Computed values

* BeCP2 (space group #122), (116)-oriented surface: r2SCAN+rVV10 (remark: may be polar) surface energy 1.37 J/m²
* Ni5Te4 (space group #25): r²SCAN density 7.77 g/cm³, energy above competing phases 0 meV/atom, cohesive energy 3.77 eV/atom, states at Fermi level 0.56 per eV per atom
* MgZnS2 (space group P-4m2): HSE06 energy of formation -1.26 eV per atom
* Y3InCN (space group P63mc): r²SCAN bulk modulus 90 GPa